According to rev-vdW-DF2//r²SCAN+rVV10, atomic H adsorbed on amorphous SiO2 with 4.1 Si-CH3 per nm² (coverage 0.69 per nm²) (remark: not checked against measurements; one small patch, and a learned potential made the glass; at best metastable, as a reacted form is lower in r2SCAN+rVV10) has an adsorption energy (negative if bound) of -0.08 eV and an adsorption energy (against half a free H2 molecule) of 2.35 eV.
According to RPBE, C [Fd-3m] (in tension along [110], other stresses relaxed) has a true tensile stress (at 1% tensile strain) of 10.7 GPa, a true tensile stress (at 2.5% tensile strain) of 25.4 GPa, a true tensile stress (at 5% tensile strain) of 46.8 GPa, a true tensile stress (at 7.5% tensile strain) of 64.6 GPa, a true tensile stress (at 10% tensile strain) of 78.9 GPa and a true tensile stress (at 12.5% tensile strain) of 90.2 GPa.
At the harmonic transition-state theory on r²SCAN+rVV10//rev-vdW-DF2 level, the surface reaction MoF6* + Si* ⟶ MoF5* + SiF* on the Mo(321) slab (remark: the same calculation in rev-vdW-DF2 missed its lab check on barriers; only an estimate, as no saddle converged; a reactant or product has no intact minimum) shows a log10 of the backward rate constant in s⁻¹ (300 °C, per site at unit coverages) of -13.6.
According to harmonic transition-state theory on rev-vdW-DF2, the reaction Ru(Me-amd)2(CO)2* → Ru(Me-amd)2(CO)* + CO* on Ru(0001) precovered with 5.0 H per nm² (1.59 nm² cell, Me-amd: N,N'-dimethylacetamidinate) (remark: this method missed its lab check on clean surfaces' barriers; the search may have missed a lower arrangement of the layer; may be too fast, as any rise to the separated fragments isn't counted) has a log10 of the forward rate constant in s⁻¹ (200 °C) of 5.7, a log10 of the forward rate constant in s⁻¹ (300 °C) of 6.9, a log10 of the forward rate constant in s⁻¹ (400 °C) of 7.7 and a log10 of the reaction probability per collision from the gas (300 °C, if the layer doesn't block it) of 0.0.
At the PBEsol on HSE06 geometries level, an O substitutional on N in h-BN [P63/mmc] (at the measured lattice, charge 0, spin 1/2, about Cs symmetry, nucleus: N with 3 B at 1.44 to 1.45 Å, 3.7 Å from the atom with the most spin) shows an isotropic ¹⁴N hyperfine coupling a of 0.76 MHz, an axial ¹⁴N hyperfine coupling b (A∥ = a + 2b) of 0.09 MHz, a quadrupole coupling eQVzz/h of ¹⁴N of 0.12 MHz and a net spin on the atom (in its Voronoi cell) of 0.001 electrons.
According to r²SCAN + Landauer transport, the Σ59 (553)[1-10] symmetric tilt grain boundary in CsCl-type NiAl (remark: this method missed its lab check on pure metals' clean boundaries) has a specific resistance of 0.823 fΩ m², a mean electron reflection probability of 46.7 % and a Landauer conductance per area of 0.5675 ×10¹⁵ S/m².
At the HSE06 ΔSCF on r²SCAN geometries level, an O atom (neighbours Ga at 1.88 Å (which has 4 O), In at 2.18 Å (6 O), In at 2.26 Å (5 O), In at 2.29 Å (5 O); 2.72 Å from the defect) at an O vacancy (charge 0; the missing O was bonded to 2 In and 2 Zn; nearest metals Zn at 1.5 Å, Zn at 1.9 Å, In at 1.9 Å, In at 2.4 Å and Ga at 3.5 Å) in amorphous InGaZnO4 generated with a cooling rate of 270 K/ps (remark: not checked against measurements; a learned potential made the glass) shows a core-level O 1s binding-energy shift (relative to its element's mean in the defect-free film) of 0.06 eV.
According to PBE0-D3(BJ) on r²SCAN+rVV10 geometries, the reaction Si-O + HCl → Si-Cl + H-O of one molecule with one Si-O bond in OSG network (SiCOH) of composition Si27C18O45H54 with 1.5 silicon atoms per CH3 group (at one 1.65 Å bond picked for a low transition state, with the attacked Si bonded to 3 O and 1 C, and the leaving O to 2 Si at an angle of 127° to the bond) (remark: not checked against measurements; the glass is a bond-switching model) has an energy of the molecule beside the bond before it reacts (relative to the free gas and the empty glass) of -0.21 eV.
According to r²SCAN+rVV10, one NO molecule in hydrogenated amorphous silicon nitride (a-SiN:H, 20 at.% H, Si44N62H26 supercell) (remark: not checked against measurements; the glass is a bond-switching model; the search can miss sites where the gas takes an electron or reacts; for the intact gas, which may also react with the glass; in some cells the gas is partly an ion, which semilocal DFT favours, or the gas reacts beyond the saddle, or some of the gas's spin passes to the glass) has a barrier to permeation (highest point of the easiest path through the glass, relative to the free gas, median over 5 cells) of 1.83 eV and a barrier to permeation with zero-point energy (highest point of the easiest path through the glass, relative to the free gas, median over 5 cells) of 1.90 eV.
According to PBEsol, anatase-phase TiO2 doped with 3 Ti-site and 1 interstitial Ga per 16-formula-unit cell (lowest arrangement found, stress-free, space group P1, the ideal anatase cell's axes a ≤ b) (remark: not checked against measurements) has a lattice constant a of 3.807 Å, a lattice constant b of 3.820 Å, a lattice constant c of 9.494 Å, a volume per formula unit of 34.51 Å³ and a largest deviation of a cell angle from 90° of 0.1 degrees.
At the r²SCAN level, Mn on Ga's site in beta-Ga2O3 [C2/m] (on the Ga site with 6 O neighbours at a mean 2.00 Å, net spin 3 μB at charge +1 and 4 μB at charge 0) (remark: such values missed their lab check) shows a relaxation energy (charge +1, from the geometry of charge 0) of 1.15 eV, a Huang Rhys factor (charge +1, from the geometry of charge 0) of 22, an effective phonon energy (charge +1, along the +1/0 configuration coordinate) of 47 meV, a relaxation energy (charge 0, from the geometry of charge +1) of 1.21 eV, a Huang Rhys factor (charge 0, from the geometry of charge +1) of 25 and an effective phonon energy (charge 0, along the +1/0 configuration coordinate) of 42 meV.
According to LDA, perovskite SrTiO3:La,Al (1 La_Sr + 1 Al_Ti per 4 f.u.) (lowest arrangement found, (001) film at -3% biaxial strain, space group P2, pseudocubic axes a ≤ b, single domain at 0 K and fixed strain) (remark: the same calculation in r2SCAN+rVV10 missed its lab check; for one orientation of the dopants; r2SCAN+rVV10 missed a lab check of how strain shifts anatase's soft mode; omits the quantum motion that keeps real SrTiO3 non-polar) has a polarization induced by 1 MV/cm (normal to the film, in the softer sense) of 7.27 μC/cm² and an energy density stored at 1 MV/cm (normal to the film, in the softer sense) of 3.50 J/cm³.